First-principles data

| formula | system | theory | remark | κL at 300 K with 1 × 10²¹ defects/cm³ [W/m-K] |
|---|---|---|---|---|
| 4H-carborundum | substitutional niobium impurity at the silicon site, 4H, Si(k) site, q = +1, free-carrier scattering neglected, directionally averaged | r²SCAN + T-matrix and Boltzmann transport | this method missed its lab check on dopants that give free carriers; the defect's scattering is probably a little low; rough, as it's largely extrapolated to long waves | 64.0 |